Simulation summary

crystal, system, theory, remark, "Et − Ev (+2/0), 4H-SiC [eV]"
oxygen vacancy near the interface of nitridation-treated SiO2 on the polar surfaces of 4H-SiC, "interface 2: nitrided SiO2/4H-SiC(000-1), C face, depth into amorphous SiO2: 5.4 Å, site coordination: 2 Si", TASK, one site in one model; a lower state of another sort isn't counted; not converged with the cell's size; the same calculation in HSE06 missed its lab check, 0.19